First-principles data

| Crystal | Method | Atomic charge of Ni in the first reactant from Hirshfeld population analysis [e] | Reacting I-H bond distance in reactant 2 [angstrom] | MBO(I–H) for the reacting bond in the second reactant | Iodine partial charge in reactant 2 (Hirshfeld scheme) [e] |
|---|---|---|---|---|---|
| oxidative addition reaction NiCl2 + HI → NiHCl2I in the gas phase | ωB97X-D3(BJ) | 0.41 | 1.61 | 0.99 | -0.06 |